formula, space group, case, functional, remark, result, expt.
tetragonal Be₄SiC₃, I4̄m2, (1 0 3)-oriented surface, DFT-r2SCAN, may be polar, surface energy σ 2.00 J m⁻², -
tetragonal MgFeAs, P4/nmm, NSP calculation, DFT-r2SCAN, -, crystal density 5.69 g/cm³; cohesive energy 3.26 eV per atom; density of states at the Fermi energy 0.822 per eV per atom, -
KAu3Te2, P-3m1, -, r2SCAN+rVV10, -, average volume per atom 31.2 A^3/atom, -
TeSeO4, Ima2, -, DFT-r2SCAN, -, formation energy -0.90 eV per atom, -
rhombohedral Co₂PdS₄, R3m, -, DFT-PBEsol, -, crystal density 5.61 g/cm³; E_compound − E_competing phases 37 meV atom⁻¹; density of states at the Fermi energy 0.52 per eV per atom, -
orthorhombic MgMn₂MoO₆, Pna2₁, -, r2SCAN+U, -, average volume per atom 11.6 A^3/atom, -
orthorhombic Sr₃O₂(SO₄), Cmc2₁, -, DFT-r2SCAN, -, crystal density 3.82 g/cm³; E_compound − E_competing phases 110 meV atom⁻¹; cohesive energy 5.07 eV per atom, -
monoclinic SrPrMn₂O₅F, P2₁, -, DFT-r2SCAN, 4f moments left out, magnetic moment per atom 0.80 μB per atom, -
Ga6B, P63/mcm, -, DFT-r2SCAN, -, formation energy 0.28 eV per atom, -
orthorhombic AlGe₅Bi₂, Pmm2, -, r2SCAN+rVV10, -, formation energy 0.06 eV per atom, -
tetragonal Ba₂TiO₄, I4/mmm, -, DFT-r2SCAN, -, crystal density 5.99 g/cm³; E_compound − E_competing phases 15 meV atom⁻¹; cohesive energy 6.15 eV per atom, Ba2TiO4 (P21/c): density 5.3 g/cm³ (pycnometric)
monoclinic Mg₁₃Cd₂Zn₃Ni₃O₂₁, Cm, -, r2SCAN+U, -, G 104 GPa; elastic modulus (E) 259 GPa, -
rhombohedral Co₆Ga, R3̄, -, DFT-r2SCAN, -, bulk modulus B_0 191 GPa, -
orthorhombic MgMnTa₂Se₆, Imm2, -, r2SCAN+rVV10, the magnetic order is undecided, largest atomic magnetic moment 4.41 Bohr magnetons; magnetization 0.03 T; Fermi-level spin polarization magnitude 17 %; min(E_non-FM) − E_FM -2 meV per magnetic atom, -
ZnGeSb2, P21/c, (011) surface, r2SCAN+rVV10, -, vacuum work function 4.33 eV, -
trigonal CoGa₂Se₃, P3̄m1, -, r2SCAN+rVV10, -, computed direct band gap 0.48 eV, -
CaSi2Sb, P2/c, -, DFT-r2SCAN, -, magnetic moment per atom 0.00 μB per atom, -
orthorhombic VCrMn₄Ge₂C₂, Amm2, -, DFT-r2SCAN, -, computed E_gap 0.00 eV, -
cubic RbBaLuIrO₆, F4̄3m, -, DFT-r2SCAN, -, computed E_gap 0.22 eV, -
Mg2SnPBr3, P-3m1, -, r2SCAN+rVV10, -, computed E_gap 0.00 eV, -
rhombohedral BiZn₂Mn₂GaTe₄, R3m, -, r2SCAN+rVV10, -, formation energy -0.41 eV per atom, -
AgTiVO5, Pnma, -, DFT-r2SCAN, -, crystal density 4.86 g/cm³; E_compound − E_competing phases 41 meV atom⁻¹; cohesive energy 5.67 eV per atom, -
monoclinic AlTiSe₃, P2₁/m, -, r2SCAN+rVV10, -, formation energy -1.15 eV per atom, -
orthorhombic MgNb₂Si, Pmc2₁, -, DFT-r2SCAN, -, formation energy -0.45 eV per atom, -
monoclinic MoCo, P2₁/m, (0 1 0)-oriented surface, DFT-PBEsol, -, surface energy σ 2.79 J m⁻², -
tetragonal ZrRh₄Ir, P4/mmm, (0 0 1)-oriented surface, DFT-r2SCAN, -, surface energy σ 2.51 J m⁻², -
tetragonal Hf₂TiNbGe₂, P4̄m2, -, DFT-r2SCAN, -, magnetic moment per atom 0.00 μB per atom, -
monoclinic NbVO₅, Pc, -, DD-r2SCANH with spin-orbit coupling, -, DD-r²SCANH E_g(min. direct) − E_g(fundamental) 0.04 eV, -
trigonal FeGa₃N₄, P3m1, -, DFT-r2SCAN, -, magnetisation with non-collinear order allowed 0.00 T; net magnetization per magnetic atom after relaxation of the spin directions 0.00 Bohr magnetons, -
rhombohedral Ti₆MnGe, R3̄m, -, DFT-r2SCAN, -, crystal density 5.30 g/cm³; E_compound − E_competing phases 109 meV atom⁻¹; cohesive energy 4.58 eV per atom; density of states at the Fermi energy 0.58 per eV per atom, -
LiBaSr2Sc2GaAs2O5, I-4m2, -, DFT-r2SCAN, -, magnetic moment per atom 0.00 μB per atom, -
tetragonal Co₄Ni₄Zn, I4/mmm, -, DFT-r2SCAN, -, magnetic moment per atom 1.09 μB per atom, -